intermetallic NbPd₄ [I4/m], ε_biax = -1% in the (001) plane
functional: PET-OMat-S (machine-learned potential)
lowest optical phonon at the zone centre (negative if imaginary): 130.2 cm⁻¹

W [Pm-3n], +0.75% biaxial strain in the (001) plane
functional: HSE06 hybrid DFT
lowest optical phonon at the zone centre (negative if imaginary): 96.60 cm⁻¹

HfNb2 [Cmcm], on the lattice of TiNb2
functional: DFT (PBEsol)
lowest optical phonon at the zone centre (negative if imaginary): 81.73 cm⁻¹

ordered GeS₀.₅SeTe₀.₅ [P3m1]
functional: DFT-LDA
lowest optical phonon at the zone centre (negative if imaginary): 35.25 cm⁻¹

copper silver gallium bromide CuAgGa₂Br₈ [C2], under 6 GPa pressure
functional: DFT (PBEsol)
lowest optical phonon at the zone centre (negative if imaginary): 31.43 cm⁻¹
mean electronic relative permittivity: 4.989
long-wavelength refractive index (mean over directions): 2.234

intermetallic YScCu₂ [P4/mmm]
functional: HSEsol
lowest optical phonon at the zone centre (negative if imaginary): 103.1 cm⁻¹

B8 magnesium telluride, sheared by +3% between the [11̄00] and [112̄0] axes
functional: r2SCAN+D3(BJ)-ATM
lowest optical phonon at the zone centre (negative if imaginary): 94.71 cm⁻¹
mean electronic relative permittivity: 7.598
long-wavelength refractive index (mean over directions): 2.756

Pd3Au [I4/mmm], -0.75% biaxial strain in the (100) plane
functional: EAM (force field)
lowest optical phonon at the zone centre (negative if imaginary): 112.8 cm⁻¹

Al4BAs3Sb2 [R3m], at 0.5 GPa
functional: PET-OMat-S (machine-learned potential)
lowest optical phonon at the zone centre (negative if imaginary): 36.36 cm⁻¹

ordered Mg₀.₂₅Zn₀.₇₅S₀.₇₅Se₀.₂₅ [P3m1]
functional: r2SCAN meta-GGA
lowest optical phonon at the zone centre (negative if imaginary): 52.70 cm⁻¹
mean lattice thermal conductivity at 300 K: 13.40 W/(m K)
lattice thermal conductivity across the c axis at 300 K: 14.97 W/(m K)
lattice thermal conductivity along the c axis at 300 K: 10.26 W/(m K)
mean lattice thermal conductivity at 300 K with a single isotope of each element: 13.94 W/(m K)

intermetallic LaNiBi [F4̄3m]
functional: AM05
lowest optical phonon at the zone centre (negative if imaginary): 120.2 cm⁻¹
birefringence (extraordinary less ordinary index): 0.000

intermetallic CrRh₂ [Immm]
functional: DFT (PBEsol)
remark: not the ground state; doubtful
lowest optical phonon at the zone centre (negative if imaginary): 151.0 cm⁻¹

HfWSi₂C₄ [P3m1]
functional: HSE06 hybrid DFT
lowest optical phonon at the zone centre (negative if imaginary): 55.05 cm⁻¹

Ba2PdAuP2 [P-6m2], at 4 GPa
functional: HSE06 hybrid DFT
lowest optical phonon at the zone centre (negative if imaginary): 67.54 cm⁻¹

intermetallic TiIr₄Al₅ [P4/mmm]
functional: MACE-MPA-0 (machine-learned potential)
lowest optical phonon at the zone centre (negative if imaginary): 57.78 cm⁻¹

intermetallic LaScOs [P4/nmm]
functional: PET-MAD-S 1.6 (machine-learned potential)
remark: doubtful: it relaxed to a cell whose proportions differ from the given one's by over 8%
lowest optical phonon at the zone centre (negative if imaginary): 49.39 cm⁻¹